| Crystal | Case | Method | Remark | Result |
|---|---|---|---|---|
| SiO₂ (amorphous, densified) | one CO molecule | PBE0-D3(BJ) on r²SCAN+rVV10 geometries | not checked against measurements; the glass is a bond-switching model | median activation energy of permeability for 5 model cells (peak of the lowest-barrier path across the glass, gas-phase reference) 1.94 eV; median percolation barrier for diffusion through 5 glass cells, each measured from its deepest site 1.97 eV |
| phosphosilicate glass (PSG) with P:Si = 1:8 (Si₃₂P₄O₇₄ model) | one Xe atom, at one cell's bottleneck, in a ring of 9 Si, 1 P and 10 O atoms, centred 2.3 Å from the nearest atom of the undisturbed glass, closest contact Xe to O 2.79 Å | PBE0-D3(BJ) on r²SCAN+rVV10 geometries | not checked against measurements; the glass is a bond-switching model | E_a for permeation (highest transition state on the easiest route through the glass vs. the free gas) 2.30 eV; diffusion energy barrier ΔE_diff (top of the easiest pathway through the glass, with the lowest-energy site as zero) 2.61 eV |
| Si₄O₅N₂ with an amorphous structure | one CO molecule, at one cell's bottleneck, in a ring of 7 Si, 1 N and 6 O atoms, centred 2 Å from the nearest atom of the undisturbed glass, closest contact C to N 2.20 Å | r²SCAN+rVV10 | not checked against measurements; a learned potential made the glass; for the intact gas, which may also react with the glass | E_a for permeation (highest transition state on the easiest route through the glass vs. the free gas) 2.41 eV; diffusion energy barrier ΔE_diff (top of the easiest pathway through the glass, with the lowest-energy site as zero) 2.60 eV; zero-point contribution to the permeation barrier 0.07 eV |
| porous organosilica glass (SiCOH) with Me/Si = 2/3 (simulation cell: Si₂₇C₁₈O₄₅H₅₄) | one HCl molecule, at one cell's bottleneck, centred 3.18 Å from the nearest atom of the undisturbed glass, closest contact H to H 2.12 Å | r²SCAN on r²SCAN+rVV10 geometries | not checked against measurements; the glass is a bond-switching model; the top is approximate, as no saddle converged | E_a for permeation (highest transition state on the easiest route through the glass vs. the free gas) -0.09 eV; diffusion energy barrier ΔE_diff (top of the easiest pathway through the glass, with the lowest-energy site as zero) 0.17 eV |
| amorphous SiBCN (hydrogen content 8 at.%, cell composition Si₂₈B₂₄N₅₄C₈H₁₀) | one triplet O2 molecule | PBE0-D3(BJ) on r²SCAN+rVV10 geometries | not checked against measurements; the glass is a bond-switching model; the search can miss sites where the gas takes an electron or reacts; for the intact gas, which may also react with the glass; may be too low, as a cell with no path isn't counted; in some cells another electronic state may be lower, or the gas reacts beyond the saddle, or counted from a lower form of the glass, or the gas is partly an ion, which semilocal DFT favours, or some of the gas's spin passes to the glass | median activation energy of permeability for 4 model cells (peak of the lowest-barrier path across the glass, gas-phase reference) 1.21 eV |
| organosilicate glass (SiCOH) with 25% of the bridging O atoms replaced by CH₂ (Si₃₂C₁₆O₄₈H₃₂ supercell) | one triplet O2 molecule, at one cell's bottleneck, in a ring of 8 Si, 2 C and 6 O atoms, centred 1.67 Å from the nearest atom of the undisturbed glass, closest contact O to H 2.32 Å | r²SCAN on r²SCAN+rVV10 geometries | not checked against measurements; the glass is a bond-switching model; the search can miss sites where the gas takes an electron or reacts | E_a for permeation (highest transition state on the easiest route through the glass vs. the free gas) 0.60 eV; diffusion energy barrier ΔE_diff (top of the easiest pathway through the glass, with the lowest-energy site as zero) 0.69 eV |
| a-SiCN:H with 39 at.% H (modeled as Si₃₆N₂₂C₂₈H₅₄) | one Xe atom, at one cell's bottleneck, centred 1.57 Å from the nearest atom of the undisturbed glass, closest contact Xe to H 2.81 Å | r²SCAN on r²SCAN+rVV10 geometries | not checked against measurements; the glass is a bond-switching model | E_a for permeation (highest transition state on the easiest route through the glass vs. the free gas) 0.85 eV; diffusion energy barrier ΔE_diff (top of the easiest pathway through the glass, with the lowest-energy site as zero) 0.88 eV |
| organosilicate glass (SiCOH) with one methyl group to each Si (modelled as Si22C22O33H66) | one Xe atom, at one cell's bottleneck, centred 1.77 Å from the nearest atom of the undisturbed glass, closest contact Xe to H 2.82 Å | PBE0-D3(BJ) on r²SCAN+rVV10 geometries | not checked against measurements; the glass is a bond-switching model | E_a for permeation (highest transition state on the easiest route through the glass vs. the free gas) 0.20 eV; diffusion energy barrier ΔE_diff (top of the easiest pathway through the glass, with the lowest-energy site as zero) 0.44 eV |
| hydrogenated amorphous silicon carbide (SiC:H) with 42% H (modelled as Si40C44H60) | one NO molecule, at one cell's bottleneck, centred 1.61 Å from the nearest atom of the undisturbed glass, closest contact N to H 1.92 Å | PBE0-D3(BJ) on r²SCAN+rVV10 geometries | not checked against measurements; the glass is a bond-switching model; the search can miss sites where the gas takes an electron or reacts; for the intact gas, which may also react with the glass | E_a for permeation (highest transition state on the easiest route through the glass vs. the free gas) 0.82 eV; diffusion energy barrier ΔE_diff (top of the easiest pathway through the glass, with the lowest-energy site as zero) 0.92 eV |
| hydrogenated amorphous carbon (a-C:H, 36 at.% H, C₉₆H₅₄ cell) | one NH3 molecule, at one cell's bottleneck, in a ring of 17 C atoms, centred 1.54 Å from the nearest atom of the undisturbed glass, closest contact H to H 1.67 Å | r²SCAN on r²SCAN+rVV10 geometries | not checked against measurements; the glass is a bond-switching model; for the intact gas, which may also react with the glass | E_a for permeation (highest transition state on the easiest route through the glass vs. the free gas) 2.08 eV; diffusion energy barrier ΔE_diff (top of the easiest pathway through the glass, with the lowest-energy site as zero) 2.19 eV |
| Nb₂O₅ with an amorphous structure | one Ar atom, at one cell's bottleneck, in a ring of 6 Nb and 6 O atoms, centred 1.82 Å from the nearest atom of the undisturbed glass, closest contact Ar to O 2.63 Å | rev-vdW-DF2 on r²SCAN+rVV10 geometries | not checked against measurements; a learned potential made the glass; bonds of the glass change; the top is approximate, as no saddle converged | E_a for permeation (highest transition state on the easiest route through the glass vs. the free gas) 1.92 eV; diffusion energy barrier ΔE_diff (top of the easiest pathway through the glass, with the lowest-energy site as zero) 1.74 eV |
| a-Si:H supercell of composition H₁₂Si₁₀₈ (hydrogen atomic fraction 10%) | one CO2 molecule, at one cell's bottleneck, in a ring of 16 Si atoms, centred 1.52 Å from the nearest atom of the undisturbed glass, closest contact C to H 1.97 Å | PBE0-D3(BJ) on r²SCAN+rVV10 geometries | not checked against measurements; a learned potential made the glass; for the intact gas, which may also react with the glass | E_a for permeation (highest transition state on the easiest route through the glass vs. the free gas) 1.35 eV; diffusion energy barrier ΔE_diff (top of the easiest pathway through the glass, with the lowest-energy site as zero) 1.29 eV |
| amorphous Si₃₆O₇₅H₆ cell representing SiO₂ with one OH per six silicon atoms | one CO molecule, at one cell's bottleneck, centred 2.35 Å from the nearest atom of the undisturbed glass, closest contact C to O 2.55 Å | r²SCAN+rVV10 | not checked against measurements; the glass is a bond-switching model; one of the path's saddles is unconfirmed, so the barrier may be too low | E_a for permeation (highest transition state on the easiest route through the glass vs. the free gas) 0.25 eV; diffusion energy barrier ΔE_diff (top of the easiest pathway through the glass, with the lowest-energy site as zero) 0.61 eV; zero-point contribution to the permeation barrier 0.05 eV |
| HfSiO₄ with an amorphous structure | one Kr atom, at one cell's bottleneck, in a ring of 3 Hf, 4 Si and 7 O atoms, centred 1.94 Å from the nearest atom of the undisturbed glass, closest contact Kr to O 2.53 Å | r²SCAN on r²SCAN+rVV10 geometries | not checked against measurements; a learned potential made the glass; bonds of the glass change | E_a for permeation (highest transition state on the easiest route through the glass vs. the free gas) 3.04 eV; diffusion energy barrier ΔE_diff (top of the easiest pathway through the glass, with the lowest-energy site as zero) 2.48 eV |
| Si₂N₂O with an amorphous structure | one N2 molecule, at one cell's bottleneck, in a ring of 5 Si, 4 N and 1 O atoms, centred 1.87 Å from the nearest atom of the undisturbed glass, closest contact N to O 2.18 Å | rev-vdW-DF2 on r²SCAN+rVV10 geometries | not checked against measurements; a learned potential made the glass; for the intact gas, which may also react with the glass | E_a for permeation (highest transition state on the easiest route through the glass vs. the free gas) 4.73 eV; diffusion energy barrier ΔE_diff (top of the easiest pathway through the glass, with the lowest-energy site as zero) 4.46 eV |
| organosilicate glass (SiCOH) with CH3/Si = 1/3 (Si₃₀C₁₀O₅₅H₃₀ model) | one He atom, at one cell's bottleneck, centred 2.08 Å from the nearest atom of the undisturbed glass, closest contact He to H 2.19 Å | rev-vdW-DF2 on r²SCAN+rVV10 geometries | not checked against measurements; the glass is a bond-switching model | E_a for permeation (highest transition state on the easiest route through the glass vs. the free gas) 0.03 eV; diffusion energy barrier ΔE_diff (top of the easiest pathway through the glass, with the lowest-energy site as zero) 0.08 eV |
| amorphous hydrogenated silicon nitride (SiN:H) with 20 atomic percent hydrogen (simulation cell Si₄₄N₆₂H₂₆) | one Ar atom, at one cell's bottleneck, in a ring of 9 Si and 9 N atoms, centred 1.69 Å from the nearest atom of the undisturbed glass, closest contact Ar to H 2.23 Å | r²SCAN on r²SCAN+rVV10 geometries | not checked against measurements; the glass is a bond-switching model | E_a for permeation (highest transition state on the easiest route through the glass vs. the free gas) 1.81 eV; diffusion energy barrier ΔE_diff (top of the easiest pathway through the glass, with the lowest-energy site as zero) 1.90 eV |
| hydrogenated amorphous silicon carbonitride (SiCN:H) with 21% H (modelled as Si46N32C26H28) | one HF molecule, at one cell's bottleneck, in a ring of 9 Si, 4 C and 5 N atoms, centred 1.35 Å from the nearest atom of the undisturbed glass, closest contact H to H 1.80 Å | PBE0-D3(BJ) on r²SCAN+rVV10 geometries | not checked against measurements; the glass is a bond-switching model; for the intact gas, which may also react with the glass | E_a for permeation (highest transition state on the easiest route through the glass vs. the free gas) 0.92 eV; diffusion energy barrier ΔE_diff (top of the easiest pathway through the glass, with the lowest-energy site as zero) 1.58 eV |
| a-SiOₓ (x = 1.5, Si₄₄O₆₆ model) | one H2 molecule, at one cell's bottleneck, in a ring of 10 Si and 9 O atoms, centred 2.51 Å from the nearest atom of the undisturbed glass, closest contact H to O 2.22 Å | PBE0-D3(BJ) on r²SCAN+rVV10 geometries | not checked against measurements; the glass is a bond-switching model | E_a for permeation (highest transition state on the easiest route through the glass vs. the free gas) 0.00 eV; diffusion energy barrier ΔE_diff (top of the easiest pathway through the glass, with the lowest-energy site as zero) 0.15 eV |
| HfO₂ with an amorphous structure | one Ar atom, at one cell's bottleneck, in a ring of 5 Hf and 5 O atoms, centred 1.43 Å from the nearest atom of the undisturbed glass, closest contact Ar to O 2.46 Å | PBE0-D3(BJ) on r²SCAN+rVV10 geometries | not checked against measurements; a learned potential made the glass; bonds of the glass change | E_a for permeation (highest transition state on the easiest route through the glass vs. the free gas) 5.41 eV; diffusion energy barrier ΔE_diff (top of the easiest pathway through the glass, with the lowest-energy site as zero) 4.57 eV |
| FSG dielectric (SiOF) with [F] = 7 at.% (Si₃₆F₈O₆₈) | one NO molecule | rev-vdW-DF2 on r²SCAN+rVV10 geometries | not checked against measurements; the glass is a bond-switching model; the search can miss sites where the gas takes an electron or reacts; in some cells a lower path may be missing | median activation energy of permeability for 5 model cells (peak of the lowest-barrier path across the glass, gas-phase reference) 0.42 eV; median percolation barrier for diffusion through 5 glass cells, each measured from its deepest site 0.69 eV |
| amorphous SiOCN with 11% H (modelled as Si40O40N18C10H14) | one triplet O2 molecule, at one cell's bottleneck, in a ring of 8 Si, 1 C, 2 N and 5 O atoms, centred 2.12 Å from the nearest atom of the undisturbed glass, closest contact O to H 2.27 Å | rev-vdW-DF2 on r²SCAN+rVV10 geometries | not checked against measurements; the glass is a bond-switching model; the search can miss sites where the gas takes an electron or reacts | E_a for permeation (highest transition state on the easiest route through the glass vs. the free gas) 0.21 eV; diffusion energy barrier ΔE_diff (top of the easiest pathway through the glass, with the lowest-energy site as zero) 0.48 eV |
| TiO₂ with an amorphous structure | one He atom, at one cell's bottleneck, in a ring of 5 Ti and 5 O atoms, centred 1.73 Å from the nearest atom of the undisturbed glass, closest contact He to O 2.04 Å | PBE0-D3(BJ) on r²SCAN+rVV10 geometries | not checked against measurements; a learned potential made the glass | E_a for permeation (highest transition state on the easiest route through the glass vs. the free gas) 1.27 eV; diffusion energy barrier ΔE_diff (top of the easiest pathway through the glass, with the lowest-energy site as zero) 1.15 eV |
| AlN with an amorphous structure | one He atom | PBE0-D3(BJ) on r²SCAN+rVV10 geometries | not checked against measurements; a learned potential made the glass; in some cells counted from a lower form of the glass | median activation energy of permeability for 5 model cells (peak of the lowest-barrier path across the glass, gas-phase reference) 2.34 eV; median percolation barrier for diffusion through 5 glass cells, each measured from its deepest site 1.82 eV |
| amorphous silicon oxycarbide with 9% C and no H (modelled as Si42C10O64) | one HCl molecule, at one cell's bottleneck, in a ring of 7 Si and 7 O atoms, centred 2.33 Å from the nearest atom of the undisturbed glass, closest contact H to O 2.19 Å | r²SCAN on r²SCAN+rVV10 geometries | not checked against measurements; the glass is a bond-switching model; for the intact gas, which may also react with the glass | E_a for permeation (highest transition state on the easiest route through the glass vs. the free gas) 1.41 eV; diffusion energy barrier ΔE_diff (top of the easiest pathway through the glass, with the lowest-energy site as zero) 1.64 eV |
| borophosphosilicate glass with three B and two P to 14 Si (modelled as Si28B6P4O75) | one H2 molecule, at one cell's bottleneck, in a ring of 5 Si, 1 B, 1 P and 7 O atoms, centred 2.27 Å from the nearest atom of the undisturbed glass, closest contact H to O 2.39 Å | rev-vdW-DF2 on r²SCAN+rVV10 geometries | not checked against measurements; the glass is a bond-switching model; one of the path's saddles is unconfirmed, so the barrier may be too low | E_a for permeation (highest transition state on the easiest route through the glass vs. the free gas) 0.22 eV; diffusion energy barrier ΔE_diff (top of the easiest pathway through the glass, with the lowest-energy site as zero) 0.36 eV |
| amorphous HfAl2O5 | one He atom, at one cell's bottleneck, in a ring of 4 Al, 2 Hf and 6 O atoms, centred 1.83 Å from the nearest atom of the undisturbed glass, closest contact He to O 2.07 Å | PBE0-D3(BJ) on r²SCAN+rVV10 geometries | not checked against measurements; a learned potential made the glass | E_a for permeation (highest transition state on the easiest route through the glass vs. the free gas) 1.19 eV; diffusion energy barrier ΔE_diff (top of the easiest pathway through the glass, with the lowest-energy site as zero) 1.06 eV |
| amorphous ZrO2 | one Ne atom, at one cell's bottleneck, in a ring of 4 Zr and 4 O atoms, centred 1.56 Å from the nearest atom of the undisturbed glass, closest contact Ne to O 2.07 Å | r²SCAN+rVV10 | not checked against measurements; a learned potential made the glass | E_a for permeation (highest transition state on the easiest route through the glass vs. the free gas) 2.54 eV; diffusion energy barrier ΔE_diff (top of the easiest pathway through the glass, with the lowest-energy site as zero) 2.32 eV; zero-point contribution to the permeation barrier 0.05 eV |
| Si₃N₄ with an amorphous structure | one Ne atom | PBE0-D3(BJ) on r²SCAN+rVV10 geometries | not checked against measurements; a learned potential made the glass; in some cells the top is approximate, as no saddle converged | median activation energy of permeability for 5 model cells (peak of the lowest-barrier path across the glass, gas-phase reference) 4.49 eV; median percolation barrier for diffusion through 5 glass cells, each measured from its deepest site 4.10 eV |
| TiSi₂O₆ with an amorphous structure | one H2 molecule, at one cell's bottleneck, in a ring of 3 Ti, 3 Si and 6 O atoms, centred 2.16 Å from the nearest atom of the undisturbed glass, closest contact H to O 2.19 Å | r²SCAN on r²SCAN+rVV10 geometries | not checked against measurements; a learned potential made the glass | E_a for permeation (highest transition state on the easiest route through the glass vs. the free gas) 0.52 eV; diffusion energy barrier ΔE_diff (top of the easiest pathway through the glass, with the lowest-energy site as zero) 0.57 eV |